WMoCuAl5 (space group P4/mmm, No. 123), (001) plane strained biaxially by +1.6%, remaining dimensions unchanged | LDA | theoretical band gap: 0.00 eV
ScAl3O6 (space group Cm), +2.4% biaxial strain in the (100) plane | r²SCAN | theoretical band gap: 4.66 eV
CuIn2Sn2 (space group C2/c, No. 15), ε_[010] = -4.5%, uniaxial | LDA (VWN) | theoretical band gap: 0.00 eV
CaHgBiF (space group P4/nmm, No. 129) | optB88-vdW | theoretical band gap: 0.00 eV
MgZn3S3Se (space group R3m, No. 160), ε_[1-100] = +1.5%, uniaxial | GGA-PBEsol | theoretical band gap: 1.52 eV
NaCuHfN2 (space group P-4m2, No. 115) | HSE06 | theoretical band gap: 1.55 eV
BiVS4 (space group P2/m, No. 10), cell parameters taken from BiVSe4 | PBE+D3(BJ) | theoretical band gap: 0.00 eV
AuSi2N3 (space group Cmc21, No. 36), biaxially strained by -1.2% in the (100) plane | HSE06@PBE | theoretical band gap: 2.80 eV
PbSi11 (space group Cm, No. 8) | GFN1-xTB (tight binding) | theoretical band gap: 0.00 eV
Ti2MoPtSi4 (space group Pm), +3% biaxial strain in the (001) plane, other dimensions held | r²SCAN | theoretical band gap: 0.00 eV
Co3Pt3Al2 (space group Fmmm, No. 69), ferromagnetic (001) planes stacked antiferromagnetically | LDA | theoretical band gap: 0.00 eV
TaMo2C3 (space group P-6m2), +0.8% uniaxial strain along [0001] | GGA-PBE | theoretical band gap: 0.00 eV